Computed values

According to r²SCAN+rVV10, an O atom (bonded to H and C) of intact adsorbed HCOOH on dried a-SiO<sub>2</sub> with strained, exposed Si atoms and 1.4 free OH groups per nm² (areal coverage of 0.69 per square nanometer) (remark: one small patch, and a learned potential made the glass; the surface is metastable, as it has a lower form; at best metastable, as a reacted form is lower) has a bond length O-H of 0.97 Å, a bond length O-C of 1.30 Å and a height above the adsorbate-free surface's top heavy atom of 1.9 Å.
At the r²SCAN+rVV10 level, a surface O atom (bonded to H and Al, and to B of the adsorbate; 0.2 Å below the adsorbate-free surface's top heavy atom) beside intact adsorbed BH3 on amorphous Al<sub>2</sub>O<sub>3</sub> bearing 7.2 OH groups per square nanometer (areal coverage of 0.90 per square nanometer) (remark: one small patch, and a learned potential made the glass; the surface is metastable, as it has a lower form; a bond of the surface opens) shows a bond length O-H of 0.96 Å, a bond length O-Al of 1.82 Å and a bond length O-B (to the adsorbate) of 1.58 Å.